{"compound": "Ti₂AlN", "space_group": "P6₃/mmc, No. 194", "system": "chlorine at an interstitial site (Clᵢ), under 1 bar each of HCl and H2, if no compound forms", "method": "r²SCAN", "remark": "not checked against measurements", "base-10 logarithm of the solid solubility of chlorine at 100 °C in atoms per matrix atom": -45.3, "base-10 logarithm of the solid solubility of chlorine at 400 °C in atoms per matrix atom": -27.7, "base-10 logarithm of the solid solubility of chlorine at 800 °C in atoms per matrix atom": -19.4}